DFT results

A Hf_C center in diamond (C) (charge +1, spin 1/2, about Cs symmetry, nucleus: C with 4 C at 1.51 to 1.60 Å and 1 Hf at 2.27 Å, 1.53 Å from the atom with the most spin, mean of 2 alike) was studied in HSE06, where its isotropic ¹³C hyperfine coupling a equals -8.13 MHz, its axial ¹³C hyperfine coupling b (A∥ = a + 2b) equals 1.77 MHz, its net spin on the atom (in its Voronoi cell) equals 0.001 electrons, its net s spin on the atom (in its PAW sphere) equals -0.001 electrons and its net p spin on the atom (in its PAW sphere) equals -0.002 electrons.

Within DD-PBE0 on HSE06 geometries, Ti_Si-S_C in 4H-SiC (4H polytype, charge 0, spin 1, on the quasi-cubic site of C and the quasi-cubic site of Si, about C3v symmetry, nucleus: C with 4 Si at 1.87 to 1.89 Å, 4.06 Å from the atom with the most spin, mean of 6 alike) is found to have an isotropic ¹³C hyperfine coupling a of 6.85 MHz, an axial ¹³C hyperfine coupling b (A∥ = a + 2b) of 0.46 MHz and a net spin on the atom (in its Voronoi cell) of 0.009 electrons.